[transition-state theory on r2SCAN+rVV10] a-SiO2 with a surface OH coverage of 4.1 per nm², reaction O-H* + Ru(PhEt)(Et-chd) → O-Ru(PhEt)(Et-chd·H)* (Ru(PhEt)(Et-chd) = (1-ethyl-1,4-cyclohexadiene)(ethylbenzene)ruthenium) at a full inhibitor layer of acetic acid (bound by AcOH + OH* → C2H3O2* + H2O; 3.4 per nm²), less one molecule per cell,, at a gas pressure of 10 Pa, in a 1.45 nm² simulation cell (remark: not checked against measurements; a spectator ligand has slipped on or left its metal; an unconfirmed saddle; crowded by its periodic images; one patch of a glass that a learned potential made; the product can fall back, so it assumes a further step that takes 1 s; the slab has a lower form; with estimated vibrations): base-10 logarithm of the per-site net rate in s⁻¹ at 150 °C, assuming no competing reactions = -19.2, base-10 logarithm of the per-site net rate in s⁻¹ at 250 °C, assuming no competing reactions = -18.7, base-10 logarithm of the per-site net rate in s⁻¹ at 350 °C, assuming no competing reactions = -18.3